Computed values

formula	symmetry	case	functional	result
trigonal MgPd2Sn2	P-3m1, trigonal	wavelength: 633, thickness: 10	PBEsol	minimum plasma energy over polarizations 4.32 eV; ratio of the second-largest to the largest principal plasma energy 0.77; spectral reflectance at 633 nm 57 %; −ε′/ε″ (633 nm) 0.00; CIE L* 81; CIE a* -4
rhombohedral Cs4Ag3Cl3	R-3m, rhombohedral	wavelength: 633, thickness: 10	r2SCAN	minimum plasma energy over polarizations 0.01 eV; spectral width of the transparent region above the lowest plasmon frequency 1.62 eV; spectral reflectance at 633 nm 56 %; −ε′/ε″ (633 nm) 0.12; CIE L* 63; CIE a* 15
SrSb3	Fm-3m	wavelength: 532, thickness: 10	PBEsol	minimum plasma energy over polarizations 5.82 eV; spectral reflectance at 532 nm 77 %; −ε′/ε″ (532 nm) 0.87; CIE L* 88; CIE a* -7; b* -3
cubic LiPtBi	F-43m, cubic	wavelength: 633, thickness: 10	r2SCAN	minimum plasma energy over polarizations 6.49 eV; ratio of the second-largest to the largest principal plasma energy 1; spectral reflectance at 633 nm 77 %; −ε′/ε″ (633 nm) 1.84; CIE L* 84; CIE a* 2
tetragonal Cs2AgBr4	I4/mmm, tetragonal	-	r2SCAN	minimum plasma energy over polarizations 0.37 eV; planar-surface αs 76 %; −ε′/ε″ (633 nm) 0.00; spectral reflectance at 633 nm 7 %; daylight transmittance at a film thickness of 10 nm 88 %
Zn2F5	Cmmm	wavelength: 633, thickness: 10	PBEsol	minimum plasma energy over polarizations 0.66 eV; spectral width of the transparent region above the lowest plasmon frequency 5.35 eV; spectral reflectance at 633 nm 50 %; −ε′/ε″ (633 nm) 2.21; CIE L* 72; CIE a* -2
Sr2Bi2CuO6	I4/mmm	-	r2SCAN	minimum plasma energy over polarizations 0.24 eV; planar-surface αs 70 %; daylight transmittance at a film thickness of 200 nm 22 %
CsCl-type ScPt	-	wavelength: 633, thickness: 10	PBE	minimum plasma energy over polarizations 7.09 eV; spectral width of the transparent region above the lowest plasmon frequency 0.00 eV; spectral reflectance at 633 nm 61 %; −ε′/ε″ (633 nm) 0.83; CIE L* 73; CIE a* 9
orthorhombic RbHg2	Imma, orthorhombic	-	r2SCAN	minimum plasma energy over polarizations 3.25 eV; planar-surface αs 56 %; −ε′/ε″ (555 nm) 0.00; spectral reflectance at 555 nm 18 %; daylight transmittance at a film thickness of 10 nm 66 %; reflectivity difference ΔR between polarisations at λ = 555 nm 20 points
orthorhombic IrO2Cl	Cmcm, orthorhombic	-	r2SCAN	minimum plasma energy over polarizations 0.78 eV; planar-surface αs 56 %; daylight transmittance at a film thickness of 20 nm 52 %
rhombohedral InZrS2	R3m, rhombohedral	-	r2SCAN	minimum plasma energy over polarizations 1.68 eV; planar-surface αs 55 %; −ε′/ε″ (633 nm) 0.00; spectral reflectance at 633 nm 15 %; daylight transmittance at a film thickness of 10 nm 64 %; reflectivity difference ΔR between polarisations at λ = 633 nm 16 points
trigonal Sr4C13P2	P-3, trigonal	-	r2SCAN+rVV10	minimum plasma energy over polarizations 0.42 eV; planar-surface αs 62 %; −ε′/ε″ (633 nm) 0.00; spectral reflectance at 633 nm 13 %; daylight transmittance at a film thickness of 10 nm 83 %; reflectivity difference ΔR between polarisations at λ = 633 nm 6 points
ScHfN2	R-3m	-	r2SCAN	minimum plasma energy over polarizations 6.77 eV; planar-surface αs 24 %; −ε′/ε″ (633 nm) 6.94; spectral reflectance at 633 nm 90 %; reflectivity difference ΔR between polarisations at λ = 633 nm 2 points; ratio of the second-largest to the largest principal plasma energy 1
orthorhombic YNiSi3	Cmmm, orthorhombic	wavelength: 200, thickness: 10	r2SCAN	minimum plasma energy over polarizations 2.59 eV; ratio of the second-largest to the largest principal plasma energy 0.92; spectral reflectance at 200 nm 52 %; −ε′/ε″ (200 nm) 0.47; CIE L* 77; CIE a* 0.00
tetragonal Cs5Ag2Cl4	I4/mmm, tetragonal	-	r2SCAN	minimum plasma energy over polarizations 0.02 eV; planar-surface αs 73 %; −ε′/ε″ (633 nm) 0.00; spectral reflectance at 633 nm 20 %; daylight transmittance at a film thickness of 10 nm 92 %
ZrAs2	P4/nmm	wavelength: 633, thickness: 10	r2SCAN	minimum plasma energy over polarizations 2.46 eV; spectral reflectance at 633 nm 57 %; −ε′/ε″ (633 nm) 0.00; CIE L* 79; CIE a* -1; b* 3
orthorhombic CaAuZn	Pnma, orthorhombic	wavelength: 633, thickness: 10	r2SCAN	minimum plasma energy over polarizations 4.61 eV; spectral reflectance at 633 nm 53 %; −ε′/ε″ (633 nm) 0.21; CIE L* 81; CIE a* -3; b* -5
KCu4S3	P4/mmm	-	r2SCAN+rVV10	minimum plasma energy over polarizations 1.22 eV; planar-surface αs 75 %; −ε′/ε″ (633 nm) 0.00; spectral reflectance at 633 nm 14 %
PdAuAl4	P4/mmm	-	r2SCAN	minimum plasma energy over polarizations 7.89 eV; planar-surface αs 21 %; −ε′/ε″ (633 nm) 4.59; spectral reflectance at 633 nm 89 %; daylight transmittance at a film thickness of 10 nm 69 %
rhombohedral NaSc4Se5	R3m, rhombohedral	-	r2SCAN+rVV10	minimum plasma energy over polarizations 1.09 eV; planar-surface αs 57 %; −ε′/ε″ (633 nm) 0.00; spectral reflectance at 633 nm 10 %; daylight transmittance at a film thickness of 200 nm 9 %; reflectivity difference ΔR between polarisations at λ = 633 nm 4 points
trigonal Mg3In5Al4C4	P-3m1, trigonal	wavelength: 633, thickness: 10	r2SCAN+rVV10	minimum plasma energy over polarizations 0.62 eV; spectral reflectance at 633 nm 74 %; −ε′/ε″ (633 nm) 0.22; CIE L* 91; CIE a* -3; b* 3
tetragonal Na6HCl3	P4mm, tetragonal	-	r2SCAN	minimum plasma energy over polarizations 0.20 eV; planar-surface αs 63 %; −ε′/ε″ (633 nm) 0.00; spectral reflectance at 633 nm 34 %; reflectivity difference ΔR between polarisations at λ = 633 nm 2 points
trigonal Pb3Zn17S17	P3m1, trigonal	wavelength: 555, thickness: 200	PBEsol	minimum plasma energy over polarizations 0.00 eV; ratio of the second-largest to the largest principal plasma energy 1; spectral reflectance at 555 nm 25 %; −ε′/ε″ (555 nm) 0.00; CIE L* 56; CIE a* -1
orthorhombic LiCaCd	Imm2, orthorhombic	wavelength: 633, thickness: 10	PBEsol	minimum plasma energy over polarizations 3.70 eV; ratio of the second-largest to the largest principal plasma energy 0.95; spectral reflectance at 633 nm 80 %; −ε′/ε″ (633 nm) 2.10; CIE L* 90; CIE a* -1